Simulation summary

formula & space group & system & functional & remark & result \\
\hline
RuAl & Pm-3m & in uniaxial strain normal to (100), lateral lattice held & r2SCAN & run without spin, though a magnetic state lies lower at the highest stress & true tensile stress (at 1.2% tensile strain) 3.97 GPa; true tensile stress (at 3% tensile strain) 9.34 GPa; true tensile stress (at 6% tensile strain) 16.9 GPa; true tensile stress (at 9% tensile strain) 23.1 GPa; true tensile stress (at 12% tensile strain) 28.2 GPa; true tensile stress (at 15% tensile strain) 32.3 GPa \\
gas-phase reaction SiF4(C2H4) → SiF4 + C2H4 & - & - & PBE0-D3(BJ) & not checked against measurements; a ligand is only loosely held & bond dissociation enthalpy at 298 K 5.5 kJ/mol; reaction entropy at 298 K and 1 bar 91 J/(mol K) \\
amorphous SiO2 with 4.1 OH per nm² & - & reaction O-H* + HfCl4 → O-HfCl3* + HCl at a full inhibitor layer of (3-aminopropyl)triethoxysilane (bound by APTES + H* → SiC7H18NO2* + C2H6O; 1.4 per nm²), less one molecule per cell,, 1.45 nm² cell, gas at 10 Pa & transition-state theory on optB88-vdW//r2SCAN+rVV10 & not checked against measurements; one patch of a glass that a learned potential made; the slab has a lower form; with estimated vibrations & Arrhenius activation energy of the reaction from the adsorbed state (250 °C) 0.76 eV; log10 of the rate constant of the reaction from the adsorbed state in s⁻¹ (250 °C) 5.8; log10 of the reverse rate constant in s⁻¹ (250 °C) 12.5; log10 of the reaction probability per collision (250 °C) 0.0 \\
bare TiN(100) & - & reaction InCp → C5H4In* + H* (by C-H scission, with the H going to the surface's N; InCp = (cyclopentadienyl)indium), 1.16 nm² cell & optB88-vdW//r2SCAN+rVV10 & r2SCAN+rVV10 missed its lab check on barriers; its electronic state is in doubt & activation barrier (from the adsorbed state) 1.27 eV; transition-state energy (relative to the separated reactants) 0.49 eV \\